| Compound | System | Functional | Remark | Vacuum-level shift upon adsorption (vs. the adsorbate-free surface) [eV] |
|---|---|---|---|---|
| pristine β-Si₃N₄(0001) | reacted O3 (split into O (on Si) and O2 (on N and Si)), coverage 0.67 per nm² | r2SCAN on r2SCAN+rVV10 geometries | the surface is metastable, as it has a lower form; other products may be lower | 0.38 |
| 4H-SiC(0001), with one H on each top Si atom | adsorbed product of the step Si-H* + HfCl4 → Si-HfCl3* + HCl, coverage 1.02 per nm² | r2SCAN on r2SCAN+rVV10 geometries | the product may have lower forms | 0.36 |
| SiO₂ (amorphous, 4.1 surface OH per nm²) | adsorbed product of the step O-H* + Si(nPr)(OMe)3 → O-Si(nPr)(OMe)2* + MeOH, coverage 0.69 per nm² | r2SCAN on r2SCAN+rVV10 geometries | one small patch, and a learned potential made the glass; the surface is metastable, as it has a lower form; the product may have lower forms | -0.60 |
| hydroxylated m-ZrO₂(1̄11) slab with 4.5 bridge-bonded OH per nm² of surface | intact adsorbed iPrOH, coverage 0.75 per nm² | r2SCAN on r2SCAN+rVV10 geometries | a bond of the surface opens | -0.27 |
| Si(100)-(2×1) with every dimer capped by one NH₂ and one H, the NH₂ groups aligned on one side of the row | adsorbed product of the step N-H* + MoO2Cl2 → N-MoO2Cl* + HCl, coverage 0.85 per nm² | r2SCAN on r2SCAN+rVV10 geometries | the product may have lower forms | 0.49 |
| bare, unpassivated (1̄11) surface of the monoclinic polymorph of HfO₂ | intact adsorbed Hf(NEtMe)4, coverage 0.76 per nm² | r2SCAN on r2SCAN+rVV10 geometries | - | -0.63 |
| clean α-Al₂O₃(0001) | reacted SiHCl3 (split into Cl2HSi (on Al and O) and Cl (on Al)), coverage 0.73 per nm² | r2SCAN on r2SCAN+rVV10 geometries | other products may be lower | 0.27 |
| bare, unpassivated amorphous InGaZnO₄ | intact adsorbed EtOH, coverage 0.86 per nm² | r2SCAN on r2SCAN+rVV10 geometries | one small patch, and a learned potential made the glass | -0.81 |
| H-terminated Si₀.₅Ge₀.₅(100)-(2×1) (one H per dimer atom) | reacted SiCl2 (inserted into a surface Ge-Si bond), coverage 0.82 per nm² | r2SCAN on r2SCAN+rVV10 geometries | one random arrangement of the alloy; other products may be lower | 0.30 |
| clean InP(110) surface | intact adsorbed acetylacetone (enol), coverage 0.68 per nm² | r2SCAN on r2SCAN+rVV10 geometries | - | -0.99 |